Computed values

According to r²SCAN, La2Nd2O4Se3 [Amm2] has a first-neighbor distance r(La–O) of 2.33 angstrom, a first-neighbor distance r(Nd–O) of 2.37 angstrom and a nearest-neighbour Se–Se distance of 2.49 angstrom.
According to r²SCAN, Mg3Ag4Ga4 [C2/m] has a hyperbolic bandwidth of 0.00 eV and an average interband ε₂ between 800 and 2500 nm of 49.